DFT results

amorphous In2O3 (a-In2O3), In atom (bonded to 5 O; 3.10 Å from the defect) at interstitial H (charge +1; as a hydroxyl; nearest metals In at 2.6 Å, In at 2.6 Å, In at 2.7 Å, In at 3.1 Å and In at 3.3 Å) by r2SCAN meta-GGA (remark: not checked against measurements; a learned potential made the glass; without the cell's charged background, about 0.2 eV higher per unit of positive charge; with the core hole its sign may differ) => ΔE_B(In 1s, initial state) with respect to the pristine-film In average -0.18 eV, initial-state In 1s core-level shift (CLS) from the same atom's binding energy in the pristine structure -0.05 eV
hexagonal GaN, Sr atom occupying a Ga lattice site (SrGa), -1 charge state, 1 × 10²⁰ defects per cm³, excluding scattering by free carriers, isotropic average by PBEsol (partly with r²SCAN force constants) + T-matrix and Boltzmann transport (remark: the same calculation in r2SCAN missed its lab check on dopants that give free carriers; from a small supercell, whose images affect the defect strongly) => LTC at 300 K with the defect modelled solely by its mass difference ΔM 204 W/m-K
atomic Co adsorbed on Co/Si-terminated CoSi(100), cell cross-section 1.17 nm^2 by optB88-vdW//rev-vdW-DF2 (remark: not checked against measurements; the surface itself rearranges; lies above a mixture of thinner and denser layers in rev-vdW-DF2) => ΔE_f per adsorbate at 5.1 nm^-2 vs. Co(s), mean 0.72 eV, ΔE_f per adsorbate at 7.7 nm^-2 vs. Co(s), mean 0.65 eV, ΔE_f per adsorbate at 10.2 nm^-2 vs. Co(s), mean 0.58 eV
bare Rh(111) surface, O atom (bonded to 3 Rh of the surface) of reacted N2O (split into N2 (on Rh) and O (on Rh)), 1.01 nm⁻² coverage by r²SCAN on r²SCAN+rVV10 geometries (remark: other products may be lower) => ground-state QTAIM charge of O -0.75 e, Q_Bader of O (final state, incl. core-hole charge) -0.62 e, extra electrons in the adsorbate's Bader volumes with the core hole relative to the ground state (overestimate of charge transfer) 0.87
CHCHCHC adsorbed on Ru(0001) precovered with 9.8 O per nm², 1.02 nm² cell by RPBE//rev-vdW-DF2 (remark: the same calculation in rev-vdW-DF2 missed its lab check on clean surfaces) => formation energy relative to CH4(g) and H2(g) 6.33 eV, adsorption energy relative to that on the clean surface (positive = destabilized) 1.77 eV
(-201)-cut slab of θ-Al2O3 (C2/m) with 4 cationic layers and vacuum on both sides, indexing cell: 11.8 × 2.9 × 5.6 Å, adsorbates: none by LDA on r²SCAN+rVV10 geometries (remark: not checked against measurements; the film left that phase as it relaxed, and what it became depends on the search) => slab energy in excess of the bulk crystal divided by the total area of both surfaces 1.490 J/m2, energy relative to the bulk α (corundum, R-3c) phase 605.7 meV per cation, magnitude of the vacuum-level offset between the two faces 0.00 eV
bare (0001) β-Si3N4, O atom (bonded to 2 Si of the surface) of reacted O3 (split into O (on Si) and O2 (on N and Si)), 0.67 nm⁻² coverage by PBEsol ΔSCF on r²SCAN+rVV10 geometries (remark: its lab check passed, but had no case like this; the surface is metastable, as it has a lower form; other products may be lower) => E_B(O 1s) (adsorbate-free surface E_vac = 0, calibrated to one experimental line) 537.31 eV
amorphous indium gallium zinc oxide with an atomic ratio of In:Ga:Zn = 1:1:4, O atom (bonded to 1 In, 1 Ga and 1 Zn; to 1 In, 1 Ga and 2 Zn without the defect; 3.77 Å from the defect) at interstitial H (charge +1; as a hydroxyl; nearest metals Ga at 2.4 Å, Zn at 2.6 Å, In at 2.6 Å, Ga at 3.1 Å and Ga at 3.5 Å) by HSE06 on r²SCAN geometries (remark: such values missed their lab check; a learned potential made the glass; the sign means little, as η is near 1) => ¹⁷O C_Q 3.37 MHz
Si–O bond cleavage in SiF3-OSi(OH)2F (a cluster model of SiO2) by F⁻ in aqueous solution, 3 additional explicit H₂O, etchant at 1 mol L⁻¹, associative reaction path by B3LYP-D4/C-PCM (remark: this method missed its lab check) => free energy difference at 25 °C between the two points that fix the ωB97M-V barrier (upper minus lower) 50.7 kJ mol⁻¹
reaction Si3H8* → SiH3SiH2* + SiH3* on Si-terminated PtSi(011) (axes b < a < c) by RPBE//rev-vdW-DF2 (remark: the reactant is unbound in this method, so this means little) => E_TS − E_IS, with the adsorbed reactant as initial state 0.85 eV
tetragonal W5Si3 (space group I4/mcm), W vacancy defect (VW), site symmetry m.., multiplicity 16 by RPBE + dilute-defect thermodynamics (remark: the same calculation in r2SCAN missed its lab check on diffusion in compounds) => apparent defect formation energy at 300 °C, stoichiometric composition 1.19 eV, apparent activation energy of defect formation at 300 °C for a 0.2 at.% Si excess 0.83 eV, apparent activation energy of defect formation at 300 °C for a 0.2 at.% W excess 1.32 eV
a-InGaZnO4 (cooling rate 3 K/ps), In atom (bonded to 5 O; 3.83 Å from the defect) at interstitial H (charge -1; as H on metal; nearest metals In at 1.7 Å, Zn at 2.5 Å, Ga at 2.7 Å, Ga at 2.7 Å and Ga at 3.6 Å) by r2SCAN meta-GGA (remark: such values missed their lab check, which had only other elements; a learned potential made the glass; usually not the lowest form at this charge; includes a lasting rearrangement of the glass) => ¹¹⁵In NQCC (C_Q) 357 MHz, EFG tensor asymmetry 0.85
amorphous In-Zn oxide (In:Zn = 5:1), In atom (bonded to 5 O; to 6 O without the defect; 2.76 Å from the defect) at an O vacancy holding one H (charge +1; as H on metal; the missing O was bonded to 4 In and 1 Zn; nearest metals Zn at 1.9 Å, In at 2.4 Å, In at 2.6 Å, In at 2.8 Å and In at 2.8 Å) by r2SCAN meta-GGA (remark: not checked against measurements; a learned potential made the glass; without the cell's charged background, about 0.2 eV higher per unit of positive charge; with the core hole its sign may differ) => ΔE_B(In 1s, initial state) with respect to the pristine-film In average 0.46 eV, initial-state In 1s core-level shift (CLS) from the same atom's binding energy in the pristine structure 0.19 eV
β-Ga2O3, N in an interstitial position (N_i), charge +2, C1 symmetry, atom: the defect's N, with 2 O and 1 Ga as neighbours by r2SCAN meta-GGA => Einstein frequency along the stiffest axis (all other atoms fixed) 1039 1/cm, Einstein-oscillator wavenumber ν̃_E for one atom vibrating along its second-stiffest axis in an otherwise rigid lattice 783 1/cm, Einstein-oscillator wavenumber ν̃_E for one atom vibrating along its axis of smallest force constant in an otherwise rigid lattice 301 1/cm
amorphous In-Ga-Zn oxide (In:Ga:Zn = 2:1:3), Zn atom (bonded to 4 O; to 5 O without the defect; 2.34 Å from the defect) at interstitial H (charge +1; as a hydroxyl; nearest metals Zn at 2.3 Å, Zn at 2.3 Å, Zn at 2.7 Å, Zn at 2.7 Å and Ga at 2.8 Å) by HSE06 on r²SCAN geometries (remark: such values missed their lab check; a learned potential made the glass) => ⁶⁷Zn quadrupolar coupling constant C_Q 23.1 MHz
gaseous Ti(O)H, name: hydridooxotitanium by binary-encounter-Bethe (BEB) theory on Hartree-Fock orbitals with an ωB97M-V threshold (remark: not checked against measurements; its ionization threshold is unsure; Hartree-Fock's electronic state may differ from DFT's) => total electron-impact ionization cross section at 10 eV 0.507 Å², total electron-impact ionization cross section at 12 eV 1.06 Å², total electron-impact ionization cross section at 15 eV 2.21 Å², total electron-impact ionization cross section at 20 eV 3.71 Å², total electron-impact ionization cross section at 30 eV 5.36 Å², total electron-impact ionization cross section at 50 eV 6.43 Å²
hydroxylated α-cristobalite SiO2(101) (single silanols, 4.9 OH/nm²), reaction O-SiHMe2* + H → O-SiHMe(CH2)* + H2 (hydrogen abstraction by a radical; following O-H* + SiH2Me2 → O-SiHMe2* + H2; the grafted Si is bonded to one O of the surface), slab area 1.63 nm² per cell by HSE06-D3(BJ)//r²SCAN+rVV10 (remark: not checked against measurements) => net energy change from isolated reactants to isolated products 0.04 eV, energy change on going from infinitely separated reactants to surface-bound products, before any desorb 0.01 eV, E_des of the gas-phase product 0.03 eV
amorphous oxide of In and Zn in the atomic ratio 1:3, O atom (bonded to 1 In and 3 Zn; 3.52 Å from the defect) at an O vacancy holding one H (charge -1; as H on metal; the missing O was bonded to 1 In and 3 Zn; nearest metals Zn at 1.5 Å, Zn at 2.0 Å, Zn at 2.1 Å, In at 2.1 Å and In at 3.5 Å) by LAK on r²SCAN geometries (remark: such values missed their lab check; a learned potential made the glass; it may ionize in a larger cell; metals trap two of the electrons, and in HSE06 such forms are almost never as stable as charge +1) => ¹⁷O C_Q -1.16 MHz
gaseous Hf(MeCp), name: (methylcyclopentadienyl)hafnium by ωB97M-V//ωB97X-D3(BJ) (remark: a ground state's spin is unsure; more diffuse functions might bind the anion more) => Hf 5d character of the added electron's orbital in the geometry-optimised anion 78 %, C 2p character of the added electron's orbital in the geometry-optimised anion 16 %, excess-electron MO fraction outside the free atoms' occupied AO shells (optimized anion) 4 %, √⟨r²⟩ of the excess-electron orbital at the anion's equilibrium structure 1.9 Å
orthorhombic TiSi2 (space group Fddd), Hf substituting for Ti at the (001) stacking fault, R = 1/4[110], b < a < c setting by r2SCAN meta-GGA => hafnium Bader net charge at the nearest site to the fault plane 1.32 e, nearest-neighbour distance of Hf at the site closest to the fault plane 2.619 Å, Q_Bader(Hf), far from the fault 1.31 e, Hf nearest-neighbour distance far from the fault plane 2.612 Å, V_rel (far from the fault) 6.2 Å^3
one Ru atom on free-standing monolayer 1T-SnS2 with one S vacancy in the upper face by r²SCAN+rVV10 (remark: not checked against measurements) => through-sheet diffusion barrier from the deepest site 3.03 eV
zinc-blende SiGe (space group F-43m), Ta migration by the interstitial mechanism, an ordered alloy, path: the lowest for long-range travel, charge 0 by HSE06 hybrid DFT (remark: a change of spin could lower the barrier; not checked against measurements) => migration energy barrier 2.20 eV, activation volume for migration (positive when the barrier increases with pressure) 14.1 Å^3, dE_m/dε for in-plane biaxial strain, (001) plane (ε > 0 in tension) -97 meV/%, lower limit over orientations of the slope of hopping barrier versus tensile strain, uniaxial loading along [110] -47 meV/%, largest (most positive) strain coefficient of the migration energy among orientations, under uniaxial tension along [110] -46 meV/%
gas-phase reaction AlMe2Cl + H2O → AlMeCl(OH) + CH4 by transition-state theory on ωB97M(2)//PBE0-D3(BJ) (remark: not checked against measurements; the reactants first form a complex; the barrier from the reactants' complex may be much higher) => log10 of the pseudo-first-order rate constant in s⁻¹ at 100 Pa of co-reactant and 200 °C 2.8, log10 of the pseudo-first-order rate constant in s⁻¹ at 100 Pa of co-reactant and 300 °C 2.8, log10 of the pseudo-first-order rate constant in s⁻¹ at 100 Pa of co-reactant and 400 °C 2.7
tetragonal CuAl2 (space group I4/mcm), freestanding 1.84-nm-thick (110)-oriented thin film, 17-layer slab, Al-terminated on both sides, outermost Al–Al interlayer spacing 1.35 Å before relaxation, ordered N adlayer on the top surface at 4.9 atoms/nm² by r2SCAN meta-GGA (remark: this method missed its lab check on elements' work functions) => (Φ_top + Φ_bottom)/2 4.54 eV
4H-SiC, F-B pair (FC–BSi), most stable geometry for each charge state by HSE06 hybrid DFT (remark: not checked against measurements) => defect relaxation volume in charge state +2 at E_F = E_VBM -2.4 Å^3, relaxation volume in charge state +2 with the Fermi level at the conduction band minimum -1.7 Å^3, linear strain dependence of the formation energy under in-plane biaxial tension on (001), defect charge +2, Fermi level pinned at the valence band edge -23 meV/%, lowest slope of formation energy vs. tensile strain among defect orientations, uniaxial stress along [100], charge +2, Fermi level at the valence band maximum -45 meV/%, max ∂E_form/∂ε for [100] uniaxial stress, tension positive, maximum taken over orientations, charge state q = +2, ε_F = VBM 63 meV/%
bare Mo(110) surface, C atom (in C8H13Pt; bonded to 3 H and Pt, and to 2 Mo of the surface) of the adsorbed product of the step Pt(MeCp)Me3 → Pt(MeCp)Me2* + Me*, 0.89 nm⁻² coverage by r²SCAN ΔSCF on r²SCAN+rVV10 geometries (remark: its lab check passed, but had no case like this; the product may have lower forms) => C 1s core-level binding energy (CLBE, Fermi-level reference, aligned to one measured peak) 283.89 eV
monoclinic HfO2 (space group P21/c), Sn on Hf's site, charge -2, no free-carrier scattering, 1e20 defects/cm³, 300 K, relaxation-time approximation by HSE06 (partly with r²SCAN force constants) + T-matrix and Boltzmann transport (remark: the same calculation in r2SCAN missed its lab check on dopants that give free carriers; the defect's scattering is probably a little low; the host's anharmonic force constants fit less well than usual) => phonon frequency at 50% cumulative lattice thermal conductivity 2.2 THz, mean free path below which phonons carry 50% of the heat 37 nm
gas-phase ion-pair process e⁻ + SiH3SiH → SiH⁺ + SiH3⁻ + e⁻ by ωB97M-V//ωB97X-D3(BJ) (remark: not checked against measurements) => thermodynamic threshold energy at 0 K 8.96 eV
amorphous In-Ga-Zn oxide (In:Ga:Zn = 1:4:1), Ga atom (bonded to 4 O; 3.59 Å from the defect) at interstitial H (charge -1; as H on metal; nearest metals Ga at 1.6 Å, Zn at 2.5 Å, Ga at 2.7 Å, In at 2.9 Å and In at 3.3 Å) by LAK on r²SCAN geometries (remark: such values missed their lab check; a learned potential made the glass; usually not the lowest form at this charge) => C_Q(⁷¹Ga) 18.0 MHz
L12 Al3Sc, Ni atom occupying a Sc lattice site (NiSc) by r2SCAN meta-GGA (remark: not checked against measurements) => minimum principal component of the elastic dipole tensor (positive = expansive) -4.6 eV, second-largest principal component of the elastic dipole tensor (positive if the defect expands the lattice) -4.6 eV, elastic dipole tensor, max. principal value (> 0 for expansion) 0.5 eV
O on N's site beside a vacancy of N in free-standing monolayer h-BN by rev-vdW-DF2 (remark: such values missed their lab check) => ε(+2/+1) − E_v -0.64 eV, vacuum-aligned ε(+2/+1) -6.62 eV, ε(+1/0) − E_v 0.43 eV, vacuum-aligned ε(+1/0) -5.55 eV, ε(0/−1) − E_v 3.57 eV, vacuum-aligned ε(0/-1) -2.40 eV
monoclinic-phase HfO2(001) capacitor with Ti3AlC(001) electrodes, Ti atom (bonded to 2 O at 2.11 to 2.48 Å and 3 Al at 2.75 to 3.00 Å; bonded to the added O; in the electrode's outer plane) at O on C's site (2.1 Å into the electrode from the electrode's outer plane) in a stack by PBEsol ΔSCF on r²SCAN geometries (remark: atoms' shifts narrowly missed their lab check; one small model of the interface; the stack's own moments are left out) => Ti 2p core-level shift relative to the same atom in the defect-free structure -0.10 eV, contribution of initial-state effects to the titanium 2p XPS shift compared with the same atom without the defect 0.01 eV, screening part of the defect-induced Ti 2p core-level shift (same atom, with vs. without the defect) -0.11 eV